Calculated properties

rhombohedral La₇CuBr₁₂ (space group No. 148)
functional: r2SCAN+rVV10
plasma frequency: 1.05 eV
rms Fermi velocity: 1.78 ×10⁵ m/s
resistivity times mean free path: 91.4 ×10⁻¹⁶ Ω m²
lowest plasma frequency: 0.54 eV
highest plasma frequency: 1.65 eV
resistivity times mean free path along best axis: 41.5 ×10⁻¹⁶ Ω m²

tetragonal Ca₂Rh₅GaP₂ (space group No. 127)
functional: r2SCAN meta-GGA
plasma frequency: 3.27 eV
rms Fermi velocity: 4.91 ×10⁵ m/s
resistivity times mean free path: 23.3 ×10⁻¹⁶ Ω m²
lowest plasma frequency: 1.86 eV
highest plasma frequency: 5.02 eV
resistivity times mean free path along best axis: 10.4 ×10⁻¹⁶ Ω m²

orthorhombic Sr₄Pd₃Si (space group No. 25)
functional: r2SCAN meta-GGA
plasma frequency: 2.79 eV
rms Fermi velocity: 4.43 ×10⁵ m/s
resistivity times mean free path: 31.5 ×10⁻¹⁶ Ω m²
lowest plasma frequency: 1.38 eV
highest plasma frequency: 3.87 eV
resistivity times mean free path along best axis: 17.6 ×10⁻¹⁶ Ω m²

orthorhombic La₅Au₂O₂ (space group No. 69)
functional: r2SCAN+rVV10
plasma frequency: 1.78 eV
rms Fermi velocity: 2.49 ×10⁵ m/s
resistivity times mean free path: 41.8 ×10⁻¹⁶ Ω m²
lowest plasma frequency: 1.30 eV
highest plasma frequency: 2.14 eV
resistivity times mean free path along best axis: 30.0 ×10⁻¹⁶ Ω m²

SrPt2SnSi (space group P4/nmm)
functional: r2SCAN meta-GGA
plasma frequency: 4.81 eV
rms Fermi velocity: 6.57 ×10⁵ m/s
resistivity times mean free path: 14.7 ×10⁻¹⁶ Ω m²
lowest plasma frequency: 3.20 eV
highest plasma frequency: 5.44 eV
resistivity times mean free path along best axis: 11.2 ×10⁻¹⁶ Ω m²

Ra2PtScO6 (space group Fm-3m)
functional: r2SCAN meta-GGA
plasma frequency: 1.49 eV
rms Fermi velocity: 1.58 ×10⁵ m/s
resistivity times mean free path: 36.7 ×10⁻¹⁶ Ω m²
spin polarisation of current: -100 %

tetragonal NiRhGa₂ (space group No. 123)
functional: r2SCAN meta-GGA
plasma frequency: 6.40 eV
rms Fermi velocity: 7.77 ×10⁵ m/s
resistivity times mean free path: 10.2 ×10⁻¹⁶ Ω m²
lowest plasma frequency: 5.28 eV
highest plasma frequency: 8.19 eV
resistivity times mean free path along best axis: 6.32 ×10⁻¹⁶ Ω m²

monoclinic La₄Sb₂N₂Se (space group No. 12)
functional: r2SCAN+rVV10
plasma frequency: 1.19 eV
rms Fermi velocity: 3.14 ×10⁵ m/s
resistivity times mean free path: 115 ×10⁻¹⁶ Ω m²
lowest plasma frequency: 0.83 eV
highest plasma frequency: 1.52 eV
resistivity times mean free path along best axis: 76.5 ×10⁻¹⁶ Ω m²

La4Ir3Ga16 (space group P4/mmm)
functional: r2SCAN meta-GGA
plasma frequency: 2.66 eV
rms Fermi velocity: 5.98 ×10⁵ m/s
resistivity times mean free path: 44.0 ×10⁻¹⁶ Ω m²
lowest plasma frequency: 1.73 eV
highest plasma frequency: 3.02 eV
resistivity times mean free path along best axis: 35.1 ×10⁻¹⁶ Ω m²

tetragonal Sr₂Pt₄Sb₃As (space group No. 115)
functional: r2SCAN meta-GGA
plasma frequency: 4.08 eV
rms Fermi velocity: 5.62 ×10⁵ m/s
resistivity times mean free path: 19.4 ×10⁻¹⁶ Ω m²
lowest plasma frequency: 2.85 eV
highest plasma frequency: 4.57 eV
resistivity times mean free path along best axis: 15.2 ×10⁻¹⁶ Ω m²

monoclinic Ti₃Zn₂Ga₄ (space group No. 12)
functional: r2SCAN meta-GGA
plasma frequency: 3.01 eV
rms Fermi velocity: 4.05 ×10⁵ m/s
resistivity times mean free path: 23.2 ×10⁻¹⁶ Ω m²
lowest plasma frequency: 1.81 eV
highest plasma frequency: 4.47 eV
resistivity times mean free path along best axis: 11.4 ×10⁻¹⁶ Ω m²

tetragonal HfAg (space group No. 129)
functional: r2SCAN meta-GGA
plasma frequency: 4.38 eV
rms Fermi velocity: 5.15 ×10⁵ m/s
resistivity times mean free path: 13.9 ×10⁻¹⁶ Ω m²
lowest plasma frequency: 3.74 eV
highest plasma frequency: 4.67 eV
resistivity times mean free path along best axis: 12.2 ×10⁻¹⁶ Ω m²